## amorphous HfAlZrOxNy (Hf:Al:Zr = 80:15:5, O:N = 73:27)
r2SCAN+rVV10 results
remark: a learned potential made the glass
Born effective charge averaged over Al atoms: 2.97 e
Born effective charge averaged over Hf atoms: 4.85 e
Born effective charge averaged over N atoms: -3.14 e
Born effective charge averaged over O atoms: -2.54 e
Born effective charge averaged over Zr atoms: 4.98 e

## amorphous Al0.62Y0.31La0.07O1.5
r2SCAN+rVV10 results
remark: a learned potential made the glass
Born effective charge averaged over Al atoms: 2.70 e
Born effective charge averaged over La atoms: 3.93 e
Born effective charge averaged over O atoms: -2.05 e
Born effective charge averaged over Y atoms: 3.63 e

## amorphous Ge48Se32Te20
r2SCAN+rVV10 results
remark: a learned potential made the glass
Born effective charge averaged over Ge atoms: 2.16 e
Born effective charge averaged over Se atoms: -2.14 e
Born effective charge averaged over Te atoms: -1.75 e

## amorphous Zr0.78Ta0.22O2.11
r2SCAN+rVV10 results
remark: a learned potential made the glass
Born effective charge averaged over O atoms: -2.57 e
Born effective charge averaged over Ta atoms: 6.00 e
Born effective charge averaged over Zr atoms: 5.26 e

## amorphous SiBOxNy (Si:B = 70:30, O:N = 69:31)
r2SCAN+rVV10 results
remark: a learned potential made the glass
Born effective charge averaged over B atoms: 2.07 e
Born effective charge averaged over N atoms: -2.00 e
Born effective charge averaged over O atoms: -1.70 e
Born effective charge averaged over Si atoms: 3.21 e

## amorphous Ge29S25Se46
r2SCAN+rVV10 results
remark: a learned potential made the glass
Born effective charge averaged over Ge atoms: 2.43 e
Born effective charge averaged over S atoms: -1.26 e
Born effective charge averaged over Se atoms: -0.82 e

## amorphous HfAlOxNy (Hf:Al = 64:36, O:N = 79:21)
r2SCAN+rVV10 results
remark: a learned potential made the glass
Born effective charge averaged over Al atoms: 2.96 e
Born effective charge averaged over Hf atoms: 4.75 e
Born effective charge averaged over N atoms: -2.91 e
Born effective charge averaged over O atoms: -2.39 e

## amorphous Ge40S33Te27
r2SCAN+rVV10 results
remark: a learned potential made the glass
Born effective charge averaged over Ge atoms: 2.27 e
Born effective charge averaged over S atoms: -1.94 e
Born effective charge averaged over Te atoms: -1.08 e

## amorphous Hf0.62Al0.22Si0.08Zr0.08O1.89
r2SCAN+rVV10 results
remark: a learned potential made the glass
Born effective charge averaged over Al atoms: 3.00 e
Born effective charge averaged over Hf atoms: 4.86 e
Born effective charge averaged over O atoms: -2.30 e
Born effective charge averaged over Si atoms: 3.56 e
Born effective charge averaged over Zr atoms: 5.01 e

## amorphous Ge27S73
r2SCAN+rVV10 results
remark: a learned potential made the glass
Born effective charge averaged over Ge atoms: 2.42 e
Born effective charge averaged over S atoms: -0.90 e

## amorphous Sn0.46In0.27Hf0.16Ga0.11O1.81
r2SCAN+rVV10 results
remark: a learned potential made the glass
Born effective charge averaged over Ga atoms: 3.12 e
Born effective charge averaged over Hf atoms: 4.84 e
Born effective charge averaged over In atoms: 3.38 e
Born effective charge averaged over O atoms: -2.16 e
Born effective charge averaged over Sn atoms: 4.08 e

## amorphous AlBaSiOxNy (Al:Ba:Si = 62:20:18, O:N = 66:34)
r2SCAN+rVV10 results
remark: a learned potential made the glass
Born effective charge averaged over Al atoms: 2.59 e
Born effective charge averaged over Ba atoms: 2.67 e
Born effective charge averaged over N atoms: -2.29 e
Born effective charge averaged over O atoms: -2.00 e
Born effective charge averaged over Si atoms: 2.97 e